At the r2SCAN+rVV10//rev-vdW-DF2 level, the H-transfer step from adsorbed CH₂OH to the Ru(0001) surface, CH₂OH* → CHOH* + H* (remark: not checked against measurements) shows a reaction energy (each species adsorbed separately) of -0.28 eV.